Calculated properties

crystal	functional	remark	result
amorphous germanium-antimony-tellurium-selenium (42 at.% Ge, 25 at.% Sb, 25 at.% Te and 8 at.% Se)	r2SCAN+rVV10	a learned potential made the glass	mass density 5.634 g/cm3; Young's modulus E 36.9 GPa; average coordination number Z 3.19; average bond length 2.674 Å; energy of formation 0.0696 eV/atom
amorphous Ti₁₉.₈Nb₁₁.₆O₆₈.₆	r2SCAN with HSE06's shift	a learned potential made the glass	calculated Tauc bandgap E_g 4.02 eV; n(633 nm) 2.361
amorphous Si70Al30 oxynitride with 15% N	r2SCAN+rVV10	a learned potential made the glass	mass density 2.609 g/cm3; Young's modulus E 107 GPa; ⟨CN_cation⟩ 4.06; average bond length 1.694 Å; energy of formation -2.67 eV/atom
amorphous iron-nickel-silicon-boron (66 at.% Fe, 16 at.% Ni, 6 at.% Si and 12 at.% B)	r²SCAN	a learned potential made the glass	mass density 7.454 g/cm3; average coordination number Z 12.3; average bond length 2.496 Å; energy of formation -0.00683 eV/atom
amorphous BN:H (69 at.% B, 10 at.% N and 21 at.% H, 1.824 g/cc)	r2SCAN+rVV10	a learned potential made the glass	Young's modulus E 163 GPa; average coordination number Z 5.22; average bond length 1.744 Å; energy of formation -0.0839 eV/atom; pressure P -2.4 GPa
amorphous Si₃₀.₅Al₈.₆O₃₄.₇N₂₆.₂	r2SCAN+rVV10	a learned potential made the glass	mass density 2.838 g/cm3; Young's modulus E 158 GPa; ⟨CN_cation⟩ 4.09; average bond length 1.725 Å; energy of formation -2.10 eV/atom
amorphous silicon-nitrogen-oxygen (74 at.% Si, 17 at.% N and 9 at.% O, 2.383 g/cc)	r2SCAN+rVV10	a learned potential made the glass	Young's modulus E 124 GPa; average coordination number Z 3.62; average bond length 2.127 Å; energy of formation -0.462 eV/atom; pressure P -1.5 GPa
melt-quenched amorphous Si0.68Ca0.32Ox	r2SCAN with HSE06's shift	a learned potential made the glass	calculated Tauc bandgap E_g 6.55 eV; n(633 nm) 1.575
amorphous Si₂₂.₇Al₁₂.₈O₆₄.₅	r²SCAN	a learned potential made the glass	ΔE_f -2.946 eV/atom
amorphous Hf50Lu39Si11 oxynitride with 47% N	r2SCAN with HSE06's shift	a learned potential made the glass	calculated Tauc bandgap E_g 3.41 eV; n(633 nm) 2.307
melt-quenched amorphous SiLaOx (Si:La = 89:11)	r2SCAN with HSE06's shift	a learned potential made the glass	n(633 nm) 1.546
amorphous Hf₁₇Si₁₆.₃O₆₆.₇	r2SCAN+rVV10	a learned potential made the glass	mass density 5.646 g/cm3; Young's modulus E 93.4 GPa; ⟨CN_cation⟩ 5.01; average bond length 1.904 Å; energy of formation -3.29 eV/atom